crystal  symmetry  case  functional  remark  Sb impurity formation energy, referenced to bulk Sb and bulk Mo [eV]
Mo3Al  Pm-3n  Sb on Mo's site  DFT (r2SCAN)  not checked against measurements  2.54